DFT results

- monoclinic In1 O7 Si2 Y1 (C2, no. 5): DFT-LDA (remark: doubtful: it includes the strain energy of another functional's geometry) E_mix (ref. In₂Si₂O₇ and Y₂Si₂O₇, both C2/m) 5.725 meV/atom